We ran rev-vdW-DF2 on loss of one F atom from adsorbed MoF$_4$ to the surface, forming MoF$_3$* and F*, on Si-terminated Mo$_5$Si$_3$(110) (remark: this method puts whole depositions too far uphill) and found that its ΔE$_{rxn}$ (species adsorbed separately) is -0.81 eV. We ran r2SCAN+rVV10//rev-vdW-DF2 on the splitting of an adsorbed C$_2$H$_2$ molecule into 2 CH adspecies on Al/Ni-terminated NiAl(110) (remark: the same calculation in rev-vdW-DF2 missed its lab check) and found that its E$_{TS}$ − E$_{IS}$, with the adsorbed reactant as initial state is 1.57 eV and its transition-state energy relative to the gas-phase reactant is -0.88 eV.